Calculated properties

rev-vdW-DF2 predicts that BCl3 on W(110) has a shortest bond from adsorbate Cl to surface W of 2.55 Å, a shortest bond from adsorbate B to surface W of 2.38 Å and a Cl-B bond length within the adsorbate of 1.89 Å.